DFT results

We ran r2SCAN+rVV10 on the 180° domain wall on (100) in polar orthorhombic (Pca21) HfO2 (with the tetragonal pattern reversed and the polar layers in register, strained across the polar axis by 0% along a and +1.5% along b) and found that its mean Hf bond length in the bulk-like region of a domain is 2.150 Å, its mean Hf bond length at the domain wall is 2.156 Å and its mean bond length of Hf at the moving wall's transition state is 2.151 Å.